{"compound": "MgMnSe2", "space_group": "P-4m2", "method": "TASK", "harmonic mean of the directional hole effective masses [m_e]": 0.547, "maximum site-projected spin moment [Bohr magnetons]": 4.465}
{"compound": "B2 SrO", "method": "rSCAN", "harmonic mean of the directional hole effective masses [m_e]": 0.776}
{"compound": "HgInTeI", "space_group": "P3m1", "system": "(0001) biaxial strain, ε = +0.8%", "method": "r2SCAN+D3(BJ)", "harmonic mean of the directional hole effective masses [m_e]": 0.337, "E_strain [meV per atom]": 0.680, "average in-plane stress (σxx + σyy)/2 (tensile > 0) [GPa]": 0.366}
{"compound": "BaP3", "space_group": "P2_1/c", "method": "HSE06", "remark": "doubtful", "harmonic mean of the directional hole effective masses [m_e]": 0.794}